First-principles data

| compound | symmetry | method | inverse range of the dielectric screening [Å⁻¹] |
|---|---|---|---|
| La2Zr2O7 pyrochlore | - | a fit to the RPA's screening (on r²SCAN's bands) | 1.41 |
| AgCd2InS4 | I-42m, tetragonal | a fit to the RPA's screening (on r²SCAN's bands) | 1.22 |
| NaGaP | C2/m, monoclinic | a fit to the RPA's screening (on r²SCAN's bands) | 1.14 |
| Au2SiTeS2 | Fmmm, orthorhombic | a fit to the RPA's screening (on r²SCAN's bands) | 1.13 |